Computed values

According to r2SCAN meta-GGA, the (111) HoNi4Au surface [F-43m, #216] has an adsorption energy of the undissociated NH3 molecule with the r²SCAN meta-GGA of -0.64 eV.

At the r2SCAN meta-GGA level, the (130) ThGeO surface [Cmcm, #63] shows an adsorption energy of the undissociated NH3 molecule with the r²SCAN meta-GGA of -0.97 eV.

According to r2SCAN meta-GGA, the (011) surface of Ca2ZnGa [Pmc21] has an adsorption energy of the undissociated NH3 molecule with the r²SCAN meta-GGA of -0.87 eV.

At the r2SCAN meta-GGA level, the (110) Heusler Ni2HfGa surface shows an adsorption energy of the undissociated NH3 molecule with the r²SCAN meta-GGA of -1.37 eV.

According to r2SCAN meta-GGA, the (110) BeAlVO4 surface [P4122, #91] has an adsorption energy of the undissociated NH3 molecule with the r²SCAN meta-GGA of -1.45 eV.

According to r2SCAN meta-GGA, the (01-18) YTa3C4 surface [R-3m, #166] has an adsorption energy of the undissociated NH3 molecule with the r²SCAN meta-GGA of -1.01 eV.

At the r2SCAN meta-GGA level, the (10-11) AlGe14As surface [R3m, #160] shows an adsorption energy of the undissociated NH3 molecule with the r²SCAN meta-GGA of -1.14 eV.

According to r2SCAN meta-GGA, the (10-110) surface of Ti5CN4 [R-3m] has an adsorption energy of the undissociated NH3 molecule with the r²SCAN meta-GGA of -0.70 eV.

At the r2SCAN meta-GGA level, the (100) Zr3TaC4 surface [Pm-3m, #221] shows an adsorption energy of the undissociated NH3 molecule with the r²SCAN meta-GGA of -0.85 eV.

At the r2SCAN meta-GGA level, the (10-1) Y4GaTe3 surface [P2/c, #13] shows an adsorption energy of the undissociated NH3 molecule with the r²SCAN meta-GGA of -1.09 eV.

According to r2SCAN meta-GGA, the (210) surface of TaW3B4 [Pm] has an adsorption energy of the undissociated NH3 molecule with the r²SCAN meta-GGA of -1.47 eV.

According to r2SCAN meta-GGA, the (112) LaCo2AsN surface [Cmcm, #63] has an adsorption energy of the undissociated NH3 molecule with the r²SCAN meta-GGA of -0.82 eV.

According to r2SCAN meta-GGA, the (100) surface of NdO [Fm-3m] has an adsorption energy of the undissociated NH3 molecule with the r²SCAN meta-GGA of -0.80 eV.

At the r2SCAN meta-GGA level, the (001) Y5Se2S5 surface [C2/m, #12] shows an adsorption energy of the undissociated NH3 molecule with the r²SCAN meta-GGA of -1.24 eV.

At the r2SCAN meta-GGA level, the (31-2) surface of Y5SiTe4 [C2/m] shows an adsorption energy of the undissociated NH3 molecule with the r²SCAN meta-GGA of -1.04 eV.

According to r2SCAN meta-GGA, the (112) La2Cu2Ge3 surface [Cmcm, #63] has an adsorption energy of the undissociated NH3 molecule with the r²SCAN meta-GGA of -0.88 eV.